Computed values

Compound	Symmetry	Method	Result
Sr2RhIrSn4	Amm2	r2SCAN	4d orbital population per Rh atom (occupied states) 8.6; mean energy of the filled rhodium 4d states measured from the Fermi level -2.37 eV; 5d orbital population per Ir atom (occupied states) 8.3; mean energy of the filled iridium 5d states measured from the Fermi level -2.54 eV; 5s orbital population per Sn atom (occupied states) 1.5; mean energy of the filled tin 5s states measured from the Fermi level -7.52 eV
C12H14CuO7P2	C2/c	r2SCAN+rVV10 shifted to the HSE06 gap	direct absorption onset at α = 1 μm⁻¹ 4.37 eV; calculated blueshift of the absorption onset from the bandgap 0.62 eV; direct absorption onset at α = 10 μm⁻¹ 4.80 eV; optical absorption coefficient for vertical transitions at a wavelength of 589 nm 0.00 per μm; theoretical maximum power conversion efficiency of a 0.5 μm thick solar cell from direct absorption 0.1 %
PaReAl2	P21/m	r2SCAN	Al quadrupolar coupling constant CQ (absolute value) 4.86 MHz; position of the highest-frequency peak in the aluminum NQR spectrum 1.35 MHz
Pt3CuZn	C2/c	r2SCAN	average Pt Bader charge -0.37 e; average Cu Bader charge 0.39 e; average Zn Bader charge 0.71 e